DFT results

| Formula | Space group | Theory | Optical reflectivity R at 450 nm [%] | Optical reflectivity R at 550 nm [%] | Optical reflectivity R at 633 nm [%] | Optical reflectivity R at 650 nm [%] |
|---|---|---|---|---|---|---|
| Ta₆PtIn | Pm3̄, no. 200 | r²SCAN | 56 | 63 | 63 | 63 |